{"compound": "C", "space_group": "Fd-3m", "system": "Bi on C's site, neutral, 1 unpaired electron", "method": "PBEsol (partly with r2SCAN force constants) + T-matrix and Boltzmann transport", "remark": "the same calculation in r2SCAN missed its lab check; leaves out scattering by the defect's spin or reorientation; rough, as it's largely extrapolated to long waves; from a small supercell, whose images affect the defect strongly", "300 K lattice thermal conductivity at a defect density of 1E21 cm-3 [W m⁻¹ K⁻¹]": 66.8}
{"compound": "ZnInGaO4", "space_group": "R3m", "system": "Sb on In's site, ordered model, charge +2, no free-carrier scattering, 1e20 defects/cm³", "method": "r2SCAN + T-matrix and Boltzmann transport", "remark": "this method missed its lab check on dopants that give free carriers; the defect's scattering is probably a little low; the real, disordered material conducts heat much less well", "κph(300 K) along c [W m⁻¹ K⁻¹]": 16.0}